First-principles data

Calculations on Ti2Se (space group No. 194) with HSEsol yield a computed E_gap of 0.00 eV.

With GGA-PBEsol, we obtain for ZrB (space group Pnma) a density of states within about 0.2 eV of the Fermi energy of 0.657 states/eV per atom, an isotropic shear modulus μ (Hill approximation) of 140.0 GPa, a polycrystalline Young's modulus (Hill) of 333.1 GPa, a ν_H of 0.190, a speed of sound (longitudinal, polycrystalline) of 7.553 km s⁻¹ and a v_t (polycrystal) of 4.673 km s⁻¹.

With GGA-PBEsol, we obtain for MgLa2SnO6 (space group No. 148) a mean atomic volume of 12.8 Å^3/atom.

With r2SCAN meta-GGA, we obtain for AgInGa5 (space group No. 123) (+1.2% (110) biaxial strain) a strain along the (110) plane normal of -2.477 %.

With r2SCAN meta-GGA, we obtain for Be2SnGePAs3 (space group P1) (at 1.5 GPa) a CBM effective mass of 0.32 mₑ.

With r2SCAN meta-GGA, we obtain for Zr4TaC3N2 (space group No. 166) a formation energy per atom of -1.43 eV/atom.

With rVV10, we obtain for C10H12N2 (space group No. 14) (pressure: 1 GPa) a harmonic mean of the directional hole effective masses of 1.781 mₑ.

With GGA-PBEsol, we obtain for mu-Nb7Ni6 a mean atomic volume of 14.0 Å^3/atom.

Calculations on gamma-GaSe (space group No. 160) (+0.8% axial strain in the [1-100] direction) with DFT-LDA yield a strain energy per atom of 0.416 meV per atom and an axial stress under uniaxial loading (tensile positive) of 0.687 GPa.

With HSE06+D3, we obtain for C14H6Mn2O6 (space group P-1) (at 6 GPa) a computed E_gap of 3.96 eV.

Calculations on Rb2BaSn2Se4 (space group C2/m) with r2SCAN meta-GGA yield a CBM effective mass of 0.33 mₑ.

Calculations on Cd2GeTe4 (space group No. 121) with TASK yield a computed direct gap E_g,dir of 1.901 eV.

With MS-B86bl, we obtain for NaAg2AlH6 (space group Fm-3m) a CBM effective mass of 0.52 mₑ.

Calculations on LiBi2NbO6 (space group R3) with GGA-PBEsol yield a static relative permittivity of 32.2.

Calculations on Nb2Co2GeSi (space group No. 26) with TM yield a density of states within about 0.4 eV of the Fermi energy of 0.549 states/eV per atom.

Calculations on Rb4NaLiB2P4 (space group No. 8) with GGA-PBEsol yield a harmonic mean of the directional hole effective masses of 1.151 mₑ and a median optical transition energy E_med of 4.024 eV.

With GGA-PBEsol, we obtain for Fe3Co2Al3 (space group No. 160) (pressure: 6 GPa) an a-axis lattice constant of 3.936 Å, a c-axis length of 19.35 Å, a density of 7.028 g/cc, an avg. NN distance r_NN of 2.388 Å, a shortest Al nearest-neighbour distance of 2.378 Å and a longest Al bond length in the first coordination shell of 2.790 Å.

Calculations on SrAl2SnO6 (space group P-3m1) with r²SCAN+D3(BJ) yield an isotropic shear modulus μ (Hill approximation) of 58.52 GPa, a polycrystalline Young's modulus (Hill) of 156.5 GPa, a stiffness matrix element C11 of 189.6 GPa, a stiffness matrix element C12 of 110.8 GPa and a stiffness matrix element C13 of 155.4 GPa.

With r2SCAN meta-GGA, we obtain for Cs2ScI5 (space group No. 123) a K_0 of 9 GPa.

With r2SCAN meta-GGA, we obtain for Ta2Ru5Co (space group P4/mmm) an a-axis lattice constant of 3.847 Å, a c-axis length of 7.641 Å, a density of 13.60 g/cc, an avg. NN distance r_NN of 2.687 Å, a shortest Ru nearest-neighbour distance of 2.676 Å and a longest Ru bond length in the first coordination shell of 2.746 Å.

Calculations on Mo2Ni (space group No. 140) (-1.6% (001) biaxial strain) with PET-OMAD-S (machine-learned potential) yield a strain energy per atom of 8.446 meV per atom and a mean in-plane stress σ_∥ (positive = tensile) of -6.125 GPa.

Calculations on Pt5CuAl4 (space group No. 123) with LAK yield a computed E_gap of 0.00 eV.

With SevenNet-0 (machine-learned potential), we obtain for Ir8Ag (space group No. 139) (remark: doubtful: it relaxed to a cell whose proportions differ from the given one's by over 8%) a lowest optical-branch frequency at the BZ center (negative for an imaginary mode) of -57.58 cm^-1.

With GGA-PBEsol, we obtain for OsPd8 (space group I4/mmm) (remark: without LO-TO splitting) a highest-frequency Γ mode without LO–TO splitting of 211 cm^-1.